| compound | symmetry | case | theory | computed band gap [eV] |
|---|---|---|---|---|
| Sr2Ca2Si3GeN4 | Pm | - | HSEsol | 0.00 |
| rhombohedral AuInO2 | R-3m, no. 166 | - | r2SCANh | 1.01 |
| orthorhombic Hf2ZrTaSi2 | Fmm2, no. 42 | (1 1 0) surface, thickness t = 8.9 Å | DFT-HSE06 | 0.00 |
| orthorhombic NaC | Immm, no. 71 | (0 1 0) surface, thickness t = 13.5 Å | HSE12 | 4.79 |
| monoclinic CoCu2Al8 | C2/m, no. 12 | - | DFT-HSE06 | 0.00 |
| orthorhombic TaNb2Mo2Si10 | Fmmm, no. 69 | - | DFT-HSE06 | 0.00 |
| rhombohedral Hg2Zn3SeTe4 | R3m, no. 160 | (11-20) surface, thickness t = 4.4 Å | N12 | 1.83 |
| tetragonal Ag2Sn | I4/mmm, no. 139 | (1 0 0) surface, thickness t = 3.6 Å | DFT-HSE06 | 0.00 |